DFT results

PBE predicts that a N-for-O substitution (NO) (next to 3 Al and 1 Mg) in cubic ordered Mg0.5Zn0.5Al2O4 (F-43m, cubic) (doped with 12.5% nitrogen) has a total magnetic moment per cell of 1 μ_B and a largest on-site spin moment of 0.486 μ_B.